Crystal, Space group, Case, Theory, Remark, Result
CaAg2, Imma, "(010) plane strained biaxially by +3%, remaining dimensions unchanged", PBEsol, -, DOS within ~0.2 eV of EF 0.376 states/eV per atom; E(ε) − E(0) 18.72 meV atom⁻¹; average in-plane stress (tensile positive) 4.121 GPa
InAlO3, P63/mmc, at p = 3 GPa, HSE06, without LO-TO splitting, highest Γ-point phonon frequency 806 1/cm
H2HgF4, C2/m, -, r²SCAN+D3(BJ), doubtful, hole effective mass mh* harmonically averaged over directions 3.859 mₑ
TaCu, P-6m2, -, vdW-DF, -, K0 150 GPa
Zr2VN3, Amm2, on the lattice of Nb2VN3, AM05, -, DOS within ~0.2 eV of EF 0.491 states/eV per atom
Na2TlPO4, I-42m, -, MACE-MPA-0 (machine-learned potential), doubtful: the cell is unstable against strain in DFT, shear modulus (VRH average) 12.45 GPa; Hill Young's modulus EH 34.38 GPa; elastic stiffness coefficient c11 90.62 GPa; elastic stiffness coefficient c12 26.98 GPa; elastic stiffness coefficient c13 41.44 GPa; elastic stiffness coefficient c33 48.10 GPa
GaAlNP, P3m1, -, PET-OMAD-S (machine-learned potential), -, V/N 15 Å³ per atom
Rb2AlH5, P4/mmm, -, PBEsol, -, Debye temperature derived from elastic moduli 322.6 K